Within r2SCAN+rVV10, Br2 Cd1 Cs1 F1 (P4/mmm) is found to have a Cd–F nearest-neighbor distance of 2.20 Å, a Cd–Br nearest-neighbor distance of 2.81 Å and a Cs–Br nearest-neighbor distance of 3.57 Å.

Within r2SCAN+rVV10, C18H26MgN8O10S2 (P-1) is found to have a zz component of the Mg electric-field-gradient tensor in its principal axis system of -0.62 ×10²¹ V/m², a quadrupole asymmetry parameter for magnesium of 0.94, an absolute value of the nuclear quadrupole coupling constant of magnesium of 2.97 MHz, a position of the highest-frequency peak in the magnesium NQR spectrum of 0.792 MHz, a zz component of the S electric-field-gradient tensor in its principal axis system of -23.8 ×10²¹ V/m² and a quadrupole asymmetry parameter for sulfur of 0.86.

As1 O1 Y1 (Imm2) was studied in r2SCAN, where its per-atom electron population of the occupied O(2p) states equals 4.9 and its mean energy of the filled oxygen 2p states measured from the Fermi level equals -4.99 eV.

Au2 K2 Se4 Th1 (C2/m) was studied in r2SCAN+rVV10, where its mean K Bader volume equals 21.0 Å3, its mean Au Bader volume equals 23.3 Å3, its mean Th Bader volume equals 21.1 Å3 and its mean Se Bader volume equals 32.6 Å3.

Within r2SCAN, 193Ir Mössbauer spectroscopy of Ir1 Sn1 Ti6 (Amm2) is found to have an isomeric shift of iridium referred to Ir metal of 1.70 mm/s.

Fe3 Mn1 (Fm-3m) was studied in r2SCAN, where its reflectance at 450 nm equals 43 %, its reflectance at 550 nm equals 48 %, its reflectance at 633 nm equals 46 % and its reflectance at 650 nm equals 47 %.

Within r2SCAN, Ga2 In1 Sc1 (P4/mmm) is found to have an absolute value of the nuclear quadrupole coupling constant of indium of 184 MHz, a position of the highest-frequency peak in the indium NQR spectrum of 30.6 MHz, a zz component of the Ga electric-field-gradient tensor in its principal axis system of 6.74 ×10²¹ V/m², a quadrupole asymmetry parameter for gallium of 0.28, an absolute value of the nuclear quadrupole coupling constant of gallium of 27.9 MHz and a position of the highest-frequency peak in the gallium NQR spectrum of 14.1 MHz.

Within r2SCAN+rVV10, Ag1 Sb1 Te1 (C2/m) is found to have a mean Ag Bader volume of 21.1 Å3, a mean Sb Bader volume of 27.0 Å3 and a mean Te Bader volume of 31.8 Å3.

Within r2SCAN+U+rVV10, Cl6 Cu2 Mn1 Rb2 (C2/m) is found to have an average QTAIM charge of Rb of 0.88 e, an average QTAIM charge of Cu of 0.59 e, an average QTAIM charge of Mn of 1.45 e and an average QTAIM charge of Cl of -0.73 e.

Within r2SCAN, Ga2 P1 Pd6 (P-62m) is found to have an Im ε_inter at ħω = 3 eV of 10 and an Im ε_inter at ħω = 5 eV of 6.7.

B2 Fe5 Sc2 Si1 (Pbam) was studied in r2SCAN, where its PDOS(EF) of scandium 3d orbitals per eV per atom of Sc equals 0.29, its PDOS(EF) of iron 3d orbitals per eV per atom of Fe equals 0.53, its PDOS(EF) of silicon 3p orbitals per eV per atom of Si equals 0.086 and its PDOS(EF) of boron 2p orbitals per eV per atom of B equals 0.086.

Ca1 Sr5 Te6 (C2/m) was studied in r2SCAN+rVV10, where its m*_DOS (electrons) equals 0.91 m_e, its Nc at room temperature equals 2.2e+19 cm⁻³, its energy separation to the next conduction band equals 0.46 eV, its effective mass of a hole (m*h) equals 0.65 m_e, its hole DOS mass mdh equals 1.2 m_e and its effective DOS Nv (T = 300 K) equals 3.5e+19 cm⁻³.